Simulation summary

Q: What does r2SCAN give for the (100) surface of Ag2InBS4 (space group I-4) (8.3 Å film)?
A: The EA is 4.30 eV.

Q: What does r2SCAN+D3(BJ) give for a sheet of ZrSeTe (space group C2/m) (1 layer)?
A: The EA is 5.01 eV.

Q: What does HSE06 give for ZnCN2(110) surface (space group I-42d) (thickness t = 9.3 Å)?
A: The EA is 2.35 eV.

Task: estimate the optB86b-vdW result for a (001) film of CdHgTe2 (about 12 Å thick (on the ordered crystal's own axes), with Se for the outermost Te).
Answer: EA 4.41 eV

Q: What does LDA give for the (100) surface of SrAl2Te4 (space group P4/nbm) (12.3 Å film)?
A: The EA is 3.76 eV.

Q: What does PBEsol give for a thin film exposing the (11-20) face of ordered Cs0.8K0.2H (≈9-Å-thick layer, indices in the ordered crystal's lattice basis)?
A: The EA is 0.83 eV.

Q: What does HSE06 give for the (010) surface of Li2BrI (space group Cm) (6.5 Å film)?
A: The EA is 1.69 eV.

Q: What does r2SCAN+rVV10 give for NiBaSi(001) surface (space group Cmce) (thickness t = 3.8 Å)?
A: The EA is 3.86 eV.

Q: What does HISS give for the (010) surface of InGaB2As4 (space group P1) (3.7 Å film)?
A: The EA is 3.71 eV.

Task: estimate the MVS result for a freestanding sheet of HfSTe (space group Pm) (2L).
Answer: EA 5.08 eV

Q: What does HSE06 give for Ag2SrLi2P2(10-11) surface (space group R-3m) (thickness t = 11.0 Å)?
A: The EA is 2.84 eV.

Q: What does HISS+SOC give for B4PAs2Sb(11-20) surface (space group R3m) (thickness t = 3.4 Å)?
A: The EA is 3.83 eV.

Task: estimate the HISS result for the (10-10) surface of Cs2Sb2Al2O7 (space group P-3m1) (9.9 Å film).
Answer: EA 2.30 eV

Task: estimate the HISS result for AuCuRb2Cl2Br4(100) surface (space group I4/mmm) (thickness t = 14.8 Å).
Answer: EA 5.47 eV

Q: What does HSE06 give for BiCuSF2(100) surface (space group Cmcm) (thickness t = 3.8 Å)?
A: The EA is 2.84 eV.

Task: estimate the HSE12s result for InP(100) surface (space group P42/mnm) (thickness t = 14.3 Å).
Answer: EA 3.92 eV
Measurements on InP (F-43m) find an electron affinity of 4.3 eV ((100) face, cleaned and annealed surface, UV photoemission).